DFT (LDA) run on Pb-doped SrTiO3 perovskite (4 Pb replacing Sr per 8 f.u.), one quasi-random cell, stress-free, space group P42mc, pseudocubic axes a ≤ b ≤ c (remark: the same calculation in r2SCAN+rVV10 missed its lab check; the cell is polar, so this may be a frozen ferroelectric's response; omits the quantum motion that keeps real SrTiO3 non-polar) finished: soft-mode frequency along the a axis = 54 cm⁻¹, soft TO mode frequency for E ∥ b = 54 cm⁻¹, c-axis soft-mode frequency = 57 cm⁻¹, soft-mode fraction of the ionic dielectric tensor component ε_ion,aa = 0.23, soft-mode fraction of the ionic dielectric constant along b = 0.23, proportion of the ionic dielectric response along c arising from the soft phonon = 0.32
DFT (LDA) run on perovskite BaTiO3 with 3 Ba replaced by Nd and 3 Ti by Al in a supercell of 8 formula units, one quasi-random cell, stress-free, space group P1, pseudocubic axes a ≤ b ≤ c (remark: the same calculation in r2SCAN+rVV10 missed its lab check; the cell is polar, so this may be a frozen ferroelectric's response) finished: soft-mode frequency along the a axis = 156 cm⁻¹, soft TO mode frequency for E ∥ b = 74 cm⁻¹, c-axis soft-mode frequency = 65 cm⁻¹, soft-mode fraction of the ionic dielectric tensor component ε_ion,aa = 0.16, soft-mode fraction of the ionic dielectric constant along b = 0.34, proportion of the ionic dielectric response along c arising from the soft phonon = 0.19